Formula, System, Functional, Remark, Result
H2S on the (101) surface of α-cristobalite SiO2 carrying 4.9 OCH3 groups per nm², "coverage 0.61 per nm², intact", r2SCAN+rVV10, "distant slab atoms move, so it may depend on the cell's size", minimum nonbonded H(ads)···O(surf) distance 2.31 Å; largest-magnitude change in S-H bond length on adsorption (signed) 0.004 Å
"C2H6 adsorbed on the hydroxylated (0001) surface of α-Al2O3, with 15.3 bridging OH groups per nm²", "coverage 0.73 per nm², intact", r2SCAN+rVV10, -, minimum nonbonded H(ads)···O(surf) distance 2.55 Å; largest-magnitude change in C-H bond length on adsorption (signed) 0.004 Å; largest-magnitude change in C-C bond length on adsorption (signed) 0.002 Å
"Ti(NMe2)4 adsorbed on 4H-SiC(0001), with one OH on each top Si atom", "coverage 1.02 per nm², intact", r2SCAN+rVV10, an idealized termination, minimum nonbonded H(ads)···O(surf) distance 2.40 Å; largest-magnitude change in Ti-N bond length on adsorption (signed) 0.018 Å; largest-magnitude change in C-H bond length on adsorption (signed) 0.011 Å